N at the Σ3 (112)[1-10] symmetric tilt grain boundary (coherent twin) in bcc W, 1.36 solute atoms per nm² | r²SCAN (remark: this method missed its lab check) | segregation energy from its most stable site in bulk W (negative if bound) (most stable site) -1.84 eV